Calculated properties

Q: What does r²SCAN+rVV10 give for Ta2PtSe6 (C2/m)?
A: The E_exf is 23.6 meV/Å^2, the energy of exfoliation is 87 meV per atom, the Fermi-level DOS of the isolated layer is 0.28 per eV per atom, the single-layer band overlap is 0.66 eV and the work function W of the 2D sheet is 5.29 eV.